Q: What does LDA give for rammelsbergite (NiAs2) (Pnnm) (+3.6% uniaxial strain along [010], other dimensions held)?
A: The near-Fermi-level density of states (DOS, window half-width ≈ 0.2 eV) is 0.426 states/eV per atom.

Q: What does r²SCAN give for hexagonal V<sub>4</sub>C<sub>2</sub>AsCl (P-6m2)?
A: The calculated density is 5.809 g/cm3, the mean nearest-neighbor separation is 2.183 Å, the unit cell dimension a is 3.116 Å, the lattice parameter c is 11.49 Å and the ⟨d<sub>NN</sub>⟩ (V site, 3-fold coordination) is 2.056 Å.

Q: What does r²SCAN give for tetragonal TaWCo<sub>6</sub> (P4/mmm) (+0.8% biaxial strain in the (001) plane)?
A: The near-Fermi-level density of states (DOS, window half-width ≈ 0.2 eV) is 0.863 states/eV per atom, the E<sub>strain</sub> is 1.928 meV per atom and the average of the two in-plane principal stresses (tension taken as positive) is 3.503 GPa.

Q: What does r²SCAN give for Cu3Au-type Pt<sub>3</sub>Ge?
A: The B<sub>0</sub> is 230 GPa.

Q: What does EAM (force field) give for monoclinic FeCo<sub>2</sub>Pd (C2/m)?
A: The volume is 12.1 A^3/atom.

Q: What does PBEsol give for ordered Ba₀.₅Sr₀.₅HfO₃ (P4/mmm)?
A: The electron effective mass m* is 0.46 mₑ.

Task: estimate the MACE-MPA-0 (machine-learned potential) result for orthorhombic BaSrZrTiO<sub>6</sub> (Pmm2) (-0.75% uniaxial strain along [001]).
Answer: E<sub>strain</sub> 0.328 meV per atom and uniaxial tensile stress (negative in compression) -1.013 GPa

Q: What does PBE give for orthorhombic Ge<sub>2</sub>N<sub>2</sub>O (Cmc2<sub>1</sub>) (-1.6% biaxial strain in the (001) plane)?
A: The E<sub>strain</sub> is 4.583 meV per atom and the average of the two in-plane principal stresses (tension taken as positive) is -3.150 GPa.